DFT results

According to LDA, Cr2B (I4/mcm) has a DOS within ~0.2 eV of E_F of 0.904 states/eV per atom.
According to GGA-PBEsol, ordered Pt3In0.5Al0.5 (P4/mmm) has a DOS within ~0.2 eV of E_F of 0.714 states/eV per atom, a polycrystalline shear modulus in the Voigt-Reuss-Hill approximation of 82.67 GPa, an E_VRH of 222.4 GPa, an elastic stiffness c11 of 314.3 GPa, an elastic stiffness c12 of 208.7 GPa and an elastic stiffness c13 of 195.8 GPa.
According to GGA-PBEsol, Rb2CuNiCl6 (P-3m1) has a DOS within ~0.2 eV of E_F of 0.741 states/eV per atom, a spin polarisation of the electronic states near the Fermi level of -17.47 % and a maximum local spin moment of 1.304 μB.
According to vdW-DF, MgSc2N (P6_3/mmc) has a DOS within ~0.2 eV of E_F of 1.035 states/eV per atom.
According to MS0, CdRhH6 (R-3) has a DOS within ~0.2 eV of E_F of 0.120 states/eV per atom.
At the r²SCAN level, Ba2IrNiZn6 (R-3m) (-1% axial strain in the [1-100] direction) shows a DOS within ~0.2 eV of E_F of 0.286 states/eV per atom, an E_strained − E_unstrained of 0.317 meV per atom and a uniaxial stress (+ tensile, − compressive) of -0.429 GPa.
According to r2SCAN+rVV10, Pb2MnTe4 (R-3m) has a DOS within ~0.2 eV of E_F of 0.470 states/eV per atom, a spin polarisation of the electronic states near the Fermi level of 51.35 % and a maximum local spin moment of 4.049 μB.
At the TM level, Ga2Al3N4P (I-4m2) shows a DOS within ~0.2 eV of E_F of 0.022 states/eV per atom.
According to vdW-DF, ordered Tl2Se2.5Te0.5 (I4/m) (at p = 0.5 GPa) has a DOS within ~0.2 eV of E_F of 0.532 states/eV per atom.
At the TM level, TaB3 (R-3m) shows a DOS within ~0.2 eV of E_F of 0.083 states/eV per atom.
At the LDA level, ordered Zr0.5Ti0.5Co (Fm-3m) (biaxially strained by -1.6% in the (111) plane) shows a DOS within ~0.2 eV of E_F of 1.309 states/eV per atom, a Fermi velocity averaged over the Fermi surface of 3.145 10⁵ m/s and a maximum local spin moment of 0.000 μB.
At the LDA level, Ag2Sn (Cmcm) shows a DOS within ~0.2 eV of E_F of 0.320 states/eV per atom.
At the SCAN+rVV10 level, Rh5Al3 (Cmmm) (+1% biaxial strain in the (001) plane) shows a DOS within ~0.2 eV of E_F of 0.518 states/eV per atom.
At the vdW-DF2 level, Ba2RuCdO6 (Fm-3m) shows a DOS within ~0.2 eV of E_F of 0.536 states/eV per atom, a spin polarisation of the electronic states near the Fermi level of 98.68 % and a maximum local spin moment of 1.196 μB.
At the GGA-PBEsol level, Mo2Co (I4/mcm) (uniaxial ε_[110] = -2.25%, ε_⊥ = 0) shows a DOS within ~0.2 eV of E_F of 1.055 states/eV per atom, an E_strained − E_unstrained of 9.515 meV per atom and a uniaxial stress (+ tensile, − compressive) of -10.33 GPa.
At the LDA level, HfTaSnTe6 (P3m1) shows a DOS within ~0.2 eV of E_F of 0.525 states/eV per atom.